With r²SCAN, we obtain for the (110) surface of Ga$_5$Zn$_2$Ag$_4$ (space group C2/m) (8.7 Å thick) an average nearest-neighbor distance of 2.622 Å, a slab thickness between the outermost nuclei of 7.157 Å and a shortest interatomic distance d$_{min}$ of 2.542 Å.
Calculations on the (001) surface of AlCsSe$_2$ (space group C2/c) (5.5 Å thick) with HSE06 yield an average nearest-neighbor distance of 2.631 Å, a slab thickness between the outermost nuclei of 3.730 Å and a shortest interatomic distance d$_{min}$ of 2.208 Å.
With r²SCAN, we obtain for the (001) surface of RuGeSi (space group P4/nmm) (16.1 Å film) an average nearest-neighbor distance of 2.466 Å, a slab thickness between the outermost nuclei of 14.46 Å and a shortest interatomic distance d$_{min}$ of 2.380 Å.
Calculations on the (001) surface of NbTiSi$_4$ (space group C2/m) (14.3 Å thick) with r²SCAN yield an average nearest-neighbor distance of 2.477 Å, a slab thickness between the outermost nuclei of 12.80 Å and a shortest interatomic distance d$_{min}$ of 2.337 Å.
With HSE06, we obtain for the (010) surface of Al$_2$InP$_2$As (space group Cm) (6.0 Å thick) an average nearest-neighbor distance of 2.386 Å, a slab thickness between the outermost nuclei of 4.491 Å and a shortest interatomic distance d$_{min}$ of 2.312 Å.
Calculations on the (001) surface of Mg3MoN3 (space group Cmcm) (6.7 Å film) with r²SCAN yield an average nearest-neighbor distance of 1.983 Å, a slab thickness between the outermost nuclei of 4.670 Å and a shortest interatomic distance d$_{min}$ of 1.816 Å.
With r²SCAN, we obtain for the (100) surface of RuLaGe (space group P4/nmm) (8.6 Å thick) an average nearest-neighbor distance of 2.599 Å, a slab thickness between the outermost nuclei of 7.031 Å and a shortest interatomic distance d$_{min}$ of 2.471 Å.
Calculations on the (11-20) surface of Zr4CN3 (space group P-3m1) (4.8 Å film) with r²SCAN yield an average nearest-neighbor distance of 2.122 Å, a slab thickness between the outermost nuclei of 3.110 Å and a shortest interatomic distance d$_{min}$ of 2.045 Å.
With PBEsol, we obtain for the (110) surface of Co$_3$Rh (space group P4/mmm) (3.6 Å thick) an average nearest-neighbor distance of 2.340 Å, a slab thickness between the outermost nuclei of 1.838 Å and a shortest interatomic distance d$_{min}$ of 2.292 Å.
Calculations on a sheet of CdCl2-type CdBr2 (space group R-3m) (3 layers) with r2SCAN+D3(BJ) yield an average nearest-neighbor distance of 2.788 Å, a thickness d from the bottommost to the topmost atom of 15.83 Å and an average spacing between neighboring layers of 6.341 Å.
With PBEsol, we obtain for a (110) film of Sr5MgIn4 (about 9 Å thick, with Hg for the outermost In) an average nearest-neighbor distance of 3.364 Å, a thickness d from the bottommost to the topmost atom of 5.706 Å and a nearest-neighbor distance between a substituted site and the rest of the film of 3.256 Å.
Calculations on the (001) surface of Ni$_4$ZrP$_2$ (space group P4$_2$/mnm) (8.9 Å thick) with r²SCAN yield an average nearest-neighbor distance of 2.284 Å, a slab thickness between the outermost nuclei of 7.230 Å and a shortest interatomic distance d$_{min}$ of 2.186 Å.
With r²SCAN, we obtain for the (100) surface of AgBGeO$_4$ (space group I$\bar{4}$) (9.7 Å thick) an average nearest-neighbor distance of 1.624 Å, a slab thickness between the outermost nuclei of 12.45 Å and a shortest interatomic distance d$_{min}$ of 1.325 Å.
With HSE06, we obtain for the (11$\bar{2}$0) surface of GaBP$_2$ (space group P3m1) (8.7 Å thick) an average nearest-neighbor distance of 2.071 Å, a slab thickness between the outermost nuclei of 8.194 Å and a shortest interatomic distance d$_{min}$ of 1.846 Å.
Calculations on the (10-10) surface of Au5Sn (space group R32) (8.8 Å film) with PBEsol yield an average nearest-neighbor distance of 2.752 Å, a slab thickness between the outermost nuclei of 7.422 Å and a shortest interatomic distance d$_{min}$ of 2.664 Å.
With r2SCAN+rVV10, we obtain for an ultrathin sheet of CaMnCl4 (space group P2/m) (1 layer) an average nearest-neighbor distance of 2.575 Å, a thickness d from the bottommost to the topmost atom of 2.854 Å, a unit-cell edge length a of 3.854 Å and a cell parameter along the b axis of 6.689 Å.
Calculations on the (100) surface of Zr$_5$Mg$_4$ (space group I4/mmm) (18.8 Å thick) with r²SCAN yield an average nearest-neighbor distance of 3.055 Å, a slab thickness between the outermost nuclei of 17.23 Å and a shortest interatomic distance d$_{min}$ of 2.847 Å.
With HSE06+D3, we obtain for a 2D slab of SiSe$_2$ (space group P$\bar{4}$m2) (2-layer slab) an average nearest-neighbor distance of 2.293 Å, a thickness d from the bottommost to the topmost atom of 9.042 Å and an average spacing between neighboring layers of 6.138 Å.
With r²SCAN, we obtain for the (100) surface of CaRbCl$_3$ (space group I4/mcm) (11.0 Å thick) an average nearest-neighbor distance of 2.804 Å, a slab thickness between the outermost nuclei of 10.13 Å and a shortest interatomic distance d$_{min}$ of 2.599 Å.
Calculations on the (010) surface of Ti$_5$As$_2$S (space group Pbam) (15.1 Å thick) with r²SCAN yield an average nearest-neighbor distance of 2.418 Å, a slab thickness between the outermost nuclei of 13.89 Å and a shortest interatomic distance d$_{min}$ of 2.221 Å.
With r²SCAN, we obtain for the (001) surface of Al$_8$Rh (space group I4/mmm) (7.9 Å thick) an average nearest-neighbor distance of 2.632 Å, a slab thickness between the outermost nuclei of 6.180 Å and a shortest interatomic distance d$_{min}$ of 2.487 Å.
With HSE06, we obtain for the (11-20) surface of CsLaSTe (space group R3m) (8.9 Å film) an average nearest-neighbor distance of 3.027 Å, a slab thickness between the outermost nuclei of 7.598 Å and a shortest interatomic distance d$_{min}$ of 2.722 Å.
Calculations on the (110) surface of Ta$_2$NbV$_2$C$_5$ (space group I4/mmm) (6.5 Å thick) with r²SCAN yield an average nearest-neighbor distance of 2.071 Å, a slab thickness between the outermost nuclei of 4.673 Å and a shortest interatomic distance d$_{min}$ of 1.931 Å.
With r²SCAN, we obtain for the (110) surface of NbCs$_2$Br$_2$I$_4$ (space group C2/m) (6.8 Å thick) an average nearest-neighbor distance of 2.926 Å, a slab thickness between the outermost nuclei of 4.556 Å and a shortest interatomic distance d$_{min}$ of 2.557 Å.